DFT results

Calculations on the (310) face of Y2O2(SO4) in C2/c, #15 (outermost layer O, subsurface 4 O) with r²SCAN yield an energy of occupied surface states above the valence band maximum of 0.37 eV, a depth of empty surface states below the conduction band minimum of 0.15 eV and an average surface stress (fxx + fyy)/2 (positive in tension) of 2.0 N/m.
Calculations on the (011) face of syngenite (K2Ca(SO4)2·H2O) (outermost layer H (out of H2O), subsurface O, OH (out of H2O) and O) with r²SCAN yield an energy of occupied surface states above the valence band maximum of 0.14 eV and an average surface stress (fxx + fyy)/2 (positive in tension) of 0.3 N/m.
With r²SCAN, we obtain for the Ba2LaRuO6 (11-20) surface in R-3, #148 (outermost layer half a layer of O, subsurface O) an energy of occupied surface states above the valence band maximum of 0.24 eV and an average surface stress (fxx + fyy)/2 (positive in tension) of 0.4 N/m.
Calculations on the C10H9AgF3N3O3S (1-12) surface in P-1, #2 (outermost layer 2 F, subsurface H (out of 4 H), H, C (out of CONH), C (out of C4ON), CF, ON (out of CONS), half a layer of C4H6, CS (out of CONS), C, C3ON (out of C4ON), ONH (out of CONH), Ag, 3 H (out of 4 H) and 2 F) with r²SCAN+rVV10 yield an energy of occupied surface states above the valence band maximum of 0.10 eV and an average surface stress (fxx + fyy)/2 (positive in tension) of 0.1 N/m.
Calculations on the scheelite-type AgTcO4 (213) surface (outermost layer O, subsurface O, AgO2 and Tc) with r²SCAN yield an energy of occupied surface states above the valence band maximum of 0.23 eV and an average surface stress (fxx + fyy)/2 (positive in tension) of -0.3 N/m.
With r²SCAN+U, we obtain for the MgMn(CO3)2 (10-11) surface in R-3, #148 (outermost layer half a layer of MgO2, subsurface CO) an energy of occupied surface states above the valence band maximum of 0.42 eV and an average surface stress (fxx + fyy)/2 (positive in tension) of 0.0 N/m.
With r²SCAN, we obtain for the CsBeAsO4 (010) surface in Pna2_1, #33 (outermost layer O, subsurface Cs, O and Be) an energy of occupied surface states above the valence band maximum of 0.17 eV, a depth of empty surface states below the conduction band minimum of 0.10 eV and an average surface stress (fxx + fyy)/2 (positive in tension) of 0.2 N/m.
Calculations on the LiAlCl4 (100) surface in P2_1/c, #14 (outermost layer Cl, subsurface Cl and Al) with r²SCAN yield an energy of occupied surface states above the valence band maximum of 0.36 eV and an average surface stress (fxx + fyy)/2 (positive in tension) of 0.1 N/m.
With r²SCAN, we obtain for the (221) surface of BiMg2VO6 in Cmcm (ending in half a plane of O over half a plane of O and O) an energy of occupied surface states above the valence band maximum of 0.42 eV, a depth of empty surface states below the conduction band minimum of 0.10 eV and an average surface stress (fxx + fyy)/2 (positive in tension) of 0.9 N/m.
Calculations on the LaAlH6 (01-12) surface in R-3m, #166 (outermost layer H, subsurface 2 H) with r²SCAN yield an energy of occupied surface states above the valence band maximum of 0.52 eV and an average surface stress (fxx + fyy)/2 (positive in tension) of 1.4 N/m.
With r²SCAN, we obtain for the (100) surface of pyrite-type GeN2 in Pa-3 (ending in N over Ge) an energy of occupied surface states above the valence band maximum of 0.46 eV, a depth of empty surface states below the conduction band minimum of 0.90 eV and an average surface stress (fxx + fyy)/2 (positive in tension) of 3.4 N/m.
Calculations on the Ca2Zr7O16 (11-23) surface in R-3, #148 (outermost layer 5 O, subsurface 3 O) with r²SCAN yield an energy of occupied surface states above the valence band maximum of 0.13 eV and an average surface stress (fxx + fyy)/2 (positive in tension) of 3.0 N/m.
With r²SCAN, we obtain for the (010) surface of Cu2VO3(PO4) in Cm (ending in Cu over 2 O) an energy of occupied surface states above the valence band maximum of 0.16 eV, a depth of empty surface states below the conduction band minimum of 0.15 eV and an average surface stress (fxx + fyy)/2 (positive in tension) of -0.4 N/m.
Calculations on the Cu2ZrF8 (013) surface in I222, #23 (outermost layer F, subsurface F and F) with r²SCAN yield an energy of occupied surface states above the valence band maximum of 0.19 eV, a depth of empty surface states below the conduction band minimum of 0.12 eV and an average surface stress (fxx + fyy)/2 (positive in tension) of 0.3 N/m.
With r²SCAN, we obtain for the calcium ferrite-type CaAl2O4 (101) surface (outermost layer O (out of AlO), subsurface half a layer of O, Al (out of AlO) and Ca) an energy of occupied surface states above the valence band maximum of 1.58 eV, a depth of empty surface states below the conduction band minimum of 0.38 eV and an average surface stress (fxx + fyy)/2 (positive in tension) of 0.9 N/m.
With r²SCAN+rVV10, we obtain for the BaSnS2 (001) surface in P2_1/c, #14 (outermost layer S, subsurface Sn) an energy of occupied surface states above the valence band maximum of 0.26 eV, a depth of empty surface states below the conduction band minimum of 0.44 eV and an average surface stress (fxx + fyy)/2 (positive in tension) of 0.2 N/m.